Computed values

Calculations on the decomposition of surface-bound SiCl₂(CH₃)₂ to surface-bound SiCl(CH₃)₂ and chlorine adatom on Ir(111) with harmonic transition-state theory on RPBE//rev-vdW-DF2 yield a log10 of the backward rate constant in site⁻¹ s⁻¹ at 300 °C and unit coverages of -0.5 and a base-10 logarithm of the reactive sticking coefficient at 300 °C of -16.2. Calculations on dissociation of adsorbed AlH₂(N(CH₃)₃) into adsorbed AlH(N(CH₃)₃) and an adsorbed H atom on the Al/Co-terminated (110) surface of CoAl with harmonic transition-state theory on rev-vdW-DF2 (remark: this method missed its lab check on barriers) yield a log10 of the backward rate constant in site⁻¹ s⁻¹ at 300 °C and unit coverages of 9.8. Calculations on the reaction CCN* → CN* + C* on Al-terminated θ-CuAl2(001) with harmonic transition-state theory on r²SCAN+rVV10//rev-vdW-DF2 (remark: the same calculation in rev-vdW-DF2 missed its lab check on barriers; the surface itself rearranges; a lower minimum than the products' lies just after the saddle) yield a log10 of the backward rate constant in site⁻¹ s⁻¹ at 300 °C and unit coverages of 2.4. With harmonic transition-state theory on rev-vdW-DF2, we obtain for the reaction CH3* → CH2* + H* on Mo(110) precovered with 5.3 CH3 per nm² (1.12 nm² cell) (remark: this method missed its lab check on clean surfaces' barriers; the layer rearranges into a higher form than its reference, and a lower one may exist) a log10 of the backward rate constant in site⁻¹ s⁻¹ at 300 °C and unit coverages of 4.0.